| Crystal | Symmetry | Theory | Remark | Result |
|---|---|---|---|---|
| TaWMoP₃ | R3 | DFT-HSE06 | doubtful: it includes the strain energy of another functional's geometry | enthalpy of formation -0.74 eV/atom |
| Co2InGe2 | P-3m1 | DFT-r2SCAN | - | ρλ along the c-axis 42.28 10⁻¹⁶ Ω m² |